First-principles data

With HSE06, we obtain for interstitial Ar in α-quartz GeO2 (P3121) (remark: the carriers may be the host's own; a lower state may be missing; this method missed its lab check) a minimum stable charge q_min of 0.00 e.

With r2SCAN+rVV10, we obtain for Ti-doped polar orthorhombic HfO₂ (Pca2₁) with Ti on 12.5% of cation sites (coherent with the (001) plane of the polar phase at +2% biaxial strain, in its own most stable orientation, one SQS supercell (Hf₂₈Ti₄O₆₄)) (remark: not checked against measurements) an energy referenced to the polar Pca21 film of -13.7 meV per formula unit.

With PBEsol ΔSCF on r2SCAN+rVV10 geometries, we obtain for a surface Hf atom (bonded to 5 O and N, and to F of the adsorbate; 1.3 Å below the adsorbate-free surface's top heavy atom) beside reacted NF3 (split into F2N (on N) and F (on Hf)) on aminated monoclinic HfO2(001), with 3.8 bridging NH2 and 3.8 bridging OH per nm² (coverage 0.95 per nm²) (remark: its lab check passed, but had no case like this; the surface is metastable, as it has a lower form; other products may be lower; less sure for a transition metal in a compound) a Hf 4f7/2 CLS relative to the substrate component of 0.12 eV.

With HSE06 (partly with r2SCAN force constants) + T-matrix and Boltzmann transport, we obtain for Rh_C in 4H-silicon carbide (4H, C(k) site, q = -1, off-center Rh, no phonon-carrier scattering, n_def = 1×10²⁰ cm⁻³) (remark: the same calculation in r2SCAN missed its lab check on dopants that give free carriers; the defect's scattering is probably a little low; from a small supercell, whose images affect the defect strongly) a mean phonon scattering rate at 2 THz due solely to defect-induced IFC changes of 0.19 ns⁻¹, a mean phonon scattering rate at 3 THz due solely to defect-induced IFC changes of 1.1 ns⁻¹, a mean phonon scattering rate at 4 THz due solely to defect-induced IFC changes of 4.1 ns⁻¹, a mean phonon scattering rate at 6 THz due solely to defect-induced IFC changes of 37 ns⁻¹, a mean phonon scattering rate at 8 THz due solely to defect-induced IFC changes of 140 ns⁻¹ and a mean phonon scattering rate at 12 THz due solely to defect-induced IFC changes of 110 ns⁻¹.

With r2SCAN+rVV10//rev-vdW-DF2, we obtain for H2O adsorbed on Rh(111) precovered with 1.3 hfac per nm² (1.57 nm² cell, hfac: hexafluoroacetylacetonate) (remark: the same calculation in rev-vdW-DF2 missed its lab check on clean surfaces; the slab's lower magnetic state isn't used) a binding energy to the surface (negative if bound) of -1.23 eV.

Calculations on interstitial O next to interstitial O in cubic Y2O3 (Ia-3) (charge -2, C1 symmetry, local vibrational mode: the 3rd highest of 4) with r2SCAN (remark: its lab check passed, but had no case like this; may lie within the host's longitudinal optical band) yield a change in harmonic vibrational wavenumber when oxygen-18 replaces both oxygen-16 atoms of the defect of -4.6 cm^-1 and a ν_harm(¹⁸O) − ν_harm(¹⁶O) for substitution of one oxygen atom 2.65 Å from the O of the defect of -4.2 cm^-1.

With r2SCAN ΔSCF on r2SCAN+rVV10 geometries, we obtain for a Sn atom (in ClSn; bonded to Cl, and to 3 Ir of the surface) of reacted SnCl4 (split into ClSn (on Ir) and 3 × Cl (on Ir)) on Ir(111)-(2×2) with 0.25 ML of O in fcc sites (adsorbate coverage of 0.98 per nm²) (remark: its lab check passed, but had no case like this; its calibration, in a metal, may not carry over; other products may be lower) a binding energy of the Sn 3d5/2 photoemission line (zero at the Fermi level, calibrated using one measured line) of 485.66 eV.

With HSE06 on r2SCAN geometries, we obtain for an O atom (bonded to 2 In and 1 Ga at 1.84 to 2.13 Å) in amorphous In-Ga mixed oxide with a molar In-to-Ga ratio of 1:1 (quenched sample no. 5, free of defects) (remark: such values missed their lab check; a learned potential made the glass) a ¹⁷O C_Q of 5.73 MHz.

Calculations on tetragonal SnO₂ (P42/mnm) doped with 5.7×10²⁰ cm⁻³ As (2.08% of the Sn sites) (neutral dopants arranged periodically, fixed undoped r2SCAN cell, without spin-orbit interaction) with r2SCAN (remark: the same calculation in HSE06 missed its lab check) yield a Fermi energy referenced to the VBM of 2.466 eV, an energy upshift ΔE of the fundamental absorption edge of 0.808 eV, an electron Drude effective mass of 0.360 m_0 and an intraband plasma frequency of 1.48 eV.

With ωB97M-V/SMD//B3LYP-D4, we obtain for the aqueous oxidation of the Si-Si bond of SiH(OH)-SiH2 in the ring SiH(OH)(SiH2)5 (a cluster model of amorphous silicon) by peracetic acid (3 further explicit waters, etchant at 1 mol/L, multistep oxidation) (remark: this method missed its lab check) an electronic energy of the entrance-channel complex relative to the separated-reactant asymptote of -43.5 kJ mol⁻¹, an Eel(TS1) − Eel(separated reactants) for Si–O bond formation with 2 H transfers of 4.9 kJ mol⁻¹, an electronic energy of the adduct intermediate relative to the separated reactants of 0.5 kJ mol⁻¹, an electronic energy of the second transition state relative to the separated reactants (Si-O forms, Si-Si breaks and O-O breaks) of 14.5 kJ/mol and a relative electronic energy of the product complex (separated reactants set to zero) of -567.0 kJ mol⁻¹.

With PBEsol, we obtain for the band of the C-C stretch of CH bonded to two C and Ru (mixed with the bend of CH bonded to two C and Ru; the lower in wavenumber of 2 such; 2 modes per cell) at the reacting site after the step O-H* + Ru(EtCp)2 → O-Ru(EtCp)* + EtCpH on hydroxylated α-Al2O3(0001), with 15.3 bridging OH per nm² (1.4 nm² cell) (remark: such values missed their lab check in r2SCAN+rVV10; the product may have lower forms) an ω_harm (intensity-weighted mean) of 1361 cm^-1.

With transition-state theory with Eckart tunneling on PW6B95-D3(BJ)//ωB97X-D3(BJ), we obtain for the gas-phase protolysis BBr2OH + H2O → BBr(OH)2 + HBr (remark: the same calculation in ωB97M-V missed its lab check on rates) a log10 of the bimolecular rate constant in cm³/(molecule·s) at 100 °C (high-pressure limit) of -18.2, a log10 of the bimolecular rate constant in cm³/(molecule·s) at 200 °C (high-pressure limit) of -17.3, a log10 of the bimolecular rate constant in cm³/(molecule·s) at 300 °C (high-pressure limit) of -16.6 and a log10 of the bimolecular rate constant in cm³/(molecule·s) at 400 °C (high-pressure limit) of -16.1.

With a collision-limit estimate on CCSD(T)//PBE0-D3(BJ), we obtain for the gas-phase reaction Ga(SiH3)Cl2 → GaCl2 + SiH3 (remark: not checked against measurements) an upper-bound log10 k(p→∞) at 200 °C, with k in s⁻¹ of -14.1, an upper-bound log10 k(p→∞) at 300 °C, with k in s⁻¹ of -8.5 and an upper-bound log10 k(p→∞) at 400 °C, with k in s⁻¹ of -4.6.

Calculations on a perovskite (SrHfO₃)_8 cell with Zn occupying 1 and Ta occupying 2 of the Hf positions (zero-stress geometry in P1̄, lowest-energy atomic arrangement found, axes chosen so that apc ≤ bpc ≤ cpc) with r2SCAN+rVV10 (remark: not checked against measurements) yield an a-axis length of 4.035 Å, a unit-cell dimension b of 4.049 Å, a c of 4.055 Å, a V/f.u. of 66.25 Å^3, a mean angle subtended at a shared anion by adjacent octahedral cations of 159.4 ° and a greatest deviation of any interaxial angle from 90° of 0.1 °.

Calculations on a surface Cu atom (bonded to 9 Cu, and to B and Cl of the adsorbate; 0.1 Å above the adsorbate-free surface's top heavy atom) beside the adsorbed product of the step BCl3 → BCl2* + Cl* on clean Cu(111) (adsorbate coverage of 1.14 per nm²) with r2SCAN+rVV10 (remark: the product may have lower forms) yield a Cu-Cu bond length (min) of 2.45 Å, a longest Cu–Cu bond length of 2.56 Å, a distance from surface Cu to the bonded B atom of the adsorbate of 2.29 Å and a distance from surface Cu to the bonded Cl atom of the adsorbate of 2.70 Å.

With BEEF-vdW on rescaled rev-vdW-DF2 geometries, we obtain for outward N diffusion at IrSi(011) (Si-terminated) (b < a < c setting, least strongly bound N of an adlayer of 5.1 nm⁻² (4/cell), others kept on the surface, most stable subsurface site (≤ 2.15 Å deep) → most stable surface site) (remark: not checked against measurements; the layer reconstructs the surface, and other reconstructions may be lower; a whole plane shifted sideways, so it may depend on the slab's size; metastable, as a structure with another adatom moved lies lower; the saddle leads to a state with another adatom moved) an overall electronic energy barrier (w/o ZPVE) of 1.38 eV.

Calculations on a subsurface O interstitial in NiSi(010) (Ni/Si termination) (axis convention b < a < c, θ(O) = 1.7 nm⁻², preferred site between 2.15 and 4.3 Å deep) with rev-vdW-DF2 (remark: metastable, as a structure with a displaced host atom lies lower) yield a largest atomic displacement in the host lattice of 0.60 Å and an elastic energy of the host crystal of 1.60 eV.

Calculations on a free-standing wire, 1.16 nm across and running along [21̄1̄0], of titanium (P6₃/mmc, hexagonal) (18 atoms in one repeat length) with r2SCAN (remark: this method missed its lab check on elements' work functions; partly reconstructed from the ideal cut; magnetic here, unlike the bulk, perhaps spuriously) yield a Φ of 3.76 eV.

Calculations on Ta(CH3)3Cl2 adsorbed on Al-terminated Al3Ta(110) precovered with 17.9 Ta per nm² (1.4 nm² cell) with r2SCAN+rVV10//rev-vdW-DF2 (remark: the same calculation in rev-vdW-DF2 missed its lab check on clean surfaces; it may split as it lands) yield a binding energy to the surface (negative if bound) of -6.30 eV.

Calculations on a Ga atom (bonded to 4 O; 3.20 Å from the defect) at an O vacancy (charge +2; the missing O was bonded to 1 Ga and 3 Zn; nearest metals Zn at 2.2 Å, Zn at 2.4 Å, Zn at 2.8 Å, Ga at 2.9 Å and Ga at 3.1 Å) in amorphous Ga-Zn oxide (Ga:Zn = 1:5) with r2SCAN (remark: such values missed their lab check; a learned potential made the glass; includes a lasting rearrangement of the glass) yield a ⁷¹Ga QCC (C_Q) of 17.9 MHz and an asymmetry ηQ of the quadrupole coupling tensor of 0.26.

With RPBE+D4, we obtain for S diffusion along the coincidence interface of Cu(111) with two sheets of graphene (12:13 interface supercell, layers twisted by 16.1°, graphene lattice strained -1.5% and -1.5%) (remark: the same calculation in r2SCAN missed its lab check; an idealized interface) a sum of migration energy along [1̄01] and any defect formation energy of 1.24 eV, a sum of migration energy along [12̄1] and any defect formation energy of 1.24 eV, an activation energy difference relative to bulk diffusion, along the easiest direction of -0.82 eV and a Qgb − Qv + E_seg (minimum over directions, E_seg < 0 for segregation) of -2.27 eV.

Calculations on Zn₂SnO₄ (P₄₁₂₂) with Mo replacing 6.25% of the Zn atoms, i.e. 1.5×10²¹ Mo atoms per cm³ (periodic neutral impurity centers, 6 O in the first coordination shell, pristine r2SCAN lattice vectors, non-SOC calculation) with TASK on r2SCAN geometries (remark: the same calculation in HSE06 missed its lab check) yield a Fermi energy referenced to the VBM of 4.179 eV, an energy upshift ΔE of the fundamental absorption edge of 1.274 eV, an electron Drude effective mass of 0.505 m_0 and an intraband plasma frequency of 2.05 eV.

With harmonic transition-state theory on r2SCAN+rVV10//rev-vdW-DF2, we obtain for the reaction Ni(CO)4* → Ni(CO)3* + CO* on Si-terminated NiSi2(111) precovered with 5.2 I per nm² (1.15 nm² cell) (remark: the same calculation in rev-vdW-DF2 missed its lab check on clean surfaces' barriers; only an estimate, as no saddle converged; may be too fast, as any rise to the separated fragments isn't counted) a log₁₀ of the forward rate constant kf (s⁻¹) at 200 °C of 3.4, a log₁₀ of the forward rate constant kf (s⁻¹) at 300 °C of 4.5, a log₁₀ of the forward rate constant kf (s⁻¹) at 400 °C of 5.3 and a common logarithm of the reaction probability per surface collision from the gas phase at 300 °C, layer blocking not included of -8.2.

With binary-encounter-Bethe (BEB) theory on G0W0 levels//ωB97X-D3(BJ), we obtain for gaseous Ni(CO)2(NCMe) (name: (acetonitrile)dicarbonylnickel) (remark: not checked against measurements) a total electron-impact ionization cross section Q_ion(70 eV) of 16.1 Å², a total electron-impact ionization cross section Q_ion(100 eV) of 16.6 Å², a total electron-impact ionization cross section Q_ion(200 eV) of 14.6 Å², a total electron-impact ionization cross section Q_ion(500 eV) of 9.46 Å² and a total electron-impact ionization cross section Q_ion(1000 eV) of 6.01 Å².

Calculations on the recoil ejection of O from the surface of O/TiN(100) at a coverage of 16.8 atoms/nm² on the initially bare surface (single recoil event of 10.56 eV, O knocked outward at 0° to the surface normal, starting 3.24 Å below the highest atom, 2 O-Ti bonds to the substrate, 0.71 nm² supercell at 0 K) with r2SCAN molecular dynamics yield an atomic-sphere-projected spin magnetic moment of the oxygen at 4.87 fs into the trajectory of 0.00 μ_B, an atomic-sphere-projected spin magnetic moment of the oxygen at 10.35 fs into the trajectory of 0.00 μ_B, an atomic-sphere-projected spin magnetic moment of the oxygen at 15.91 fs into the trajectory of 0.60 μ_B, an atomic-sphere-projected spin magnetic moment of the oxygen at 24.33 fs into the trajectory of 0.87 μ_B, an atomic-sphere-projected spin magnetic moment of the oxygen at 34.95 fs into the trajectory of 1.03 μ_B and an atomic-sphere-projected spin magnetic moment of the oxygen at 47.65 fs into the trajectory of 1.15 μ_B.

With DD-r2SCAN, we obtain for a F_O-V_O pair in hexagonal lanthanum oxide (most stable geometry for each charge state) (remark: the spin is unsure; the supercell may bias an open shell's anisotropy; not checked against measurements) a sensitivity of the defect formation energy to biaxial tensile strain in the (001) plane, charge state -3, electron chemical potential at the VBM of -290 meV/%, a minimum ∂E_form/∂ε over orientations, uniaxial tension along [100] with lateral relaxation, charge state -3, Fermi level at Ev of -70 meV/% and a max. dE_f/dε over orientations (uniaxial stress ∥ [100], tensile ε > 0, q = -3, EF = E_VBM) of -37 meV/%.

Calculations on PbTiO₃ in its perovskite form ((111)-oriented film, +2% biaxial strain, Cm, apc ≤ bpc ≤ cpc) with PBEsol (remark: the same calculation in PBEsol on the r2SCAN+rVV10 structure missed its lab check) yield an ε∞ along a of 7.29, a bb component of the electronic dielectric tensor of 7.29 and an ε∞ (E ∥ c) of 7.02.

With ωB97M-V/SMD//B3LYP-D4, we obtain for the aqueous cleavage of the Ge-Si bond of GeH2-Si on an edge of a ten-atom cage cut from silicon and capped with H, as on a (100) face, with Si elsewhere (a cluster model of SiGe) by OH⁻ (3 additional explicit water molecules, 1 M etchant, direct pathway without adduct formation) (remark: this method missed its lab check; no saddle was found, so a constrained structure stands in for it) a first-step Gibbs energy barrier relative to the infinitely separated reactants (Ge–O bond making, Ge–Si bond breaking and H transfer, 25 °C) of 93.9 kJ mol⁻¹.

Calculations on the recoil ejection of F from the surface of initially clean Al(110) with 13.3 F atoms added per nm² (momentum imparted along the outward normal to the topmost atom, F, held to the surface by 1 F-Al bond, 0.90 nm² surface cell at 0 K) with r2SCAN+rVV10 on r2SCAN geometries (remark: the same calculation in r2SCAN missed its lab check on differences between elements' cohesive energies) yield an unrelaxed removal energy of neutral F (all atoms fixed) of 7.05 eV.

With r2SCAN, we obtain for a Zn atom (bonded to 4 O and 1 H; to 5 O without the defect; 1.78 Å from the defect) at an O vacancy with one H 2.6 Å away (charge -1; as H on metal; the missing O was bonded to 3 In and 1 Zn; the metals nearest to the vacant site are In at 1.8 Å, Zn at 2.3 Å, In at 2.3 Å, In at 2.6 Å and Zn at 2.8 Å) in amorphous In-Ga-Zn-O (In:Ga:Zn = 2:1:3) (remark: not checked against measurements; a learned potential made the glass; it may ionize in a larger cell; metals trap two of the electrons, and in HSE06 such forms are almost never as stable as charge +1; without the cell's charged background, about 0.2 eV higher per unit of positive charge; with the core hole its sign may differ) a Zn 1s BE shift (initial state only) vs. mean Zn BE of the defect-free film of 0.30 eV and a Zn 1s BE shift (initial state only, same atom, defective minus pristine) of 0.50 eV.

With HSE06, we obtain for Ba on Si's site in HfSiO4 (I41/amd) (with the pure elements as reservoirs) (remark: not checked against measurements) a defect formation energy at mid-gap of 8.91 eV, a defect charge state q (EF at midgap) of -2 e, an energy of formation for net charge +3 with the electron chemical potential at the VBM of 6.42 eV, an energy of formation for net charge +1 with the electron chemical potential at the VBM of 8.39 eV, an energy of formation for net charge 0 with the electron chemical potential at the VBM of 10.01 eV and an energy of formation for net charge -2 with the electron chemical potential at the VBM of 16.16 eV.

With r2SCAN, we obtain for an O atom (bonded to 2 In, 1 Ga and 1 Zn at 1.86 to 2.38 Å) in amorphous In-Ga-Zn oxide (In:Ga:Zn = 1:2:1) (defect-free, quenched sample 6) (remark: such values missed their lab check; a learned potential made the glass) a ¹⁷O C_Q of -3.55 MHz and an asymmetry ηQ of the quadrupole coupling tensor of 0.23.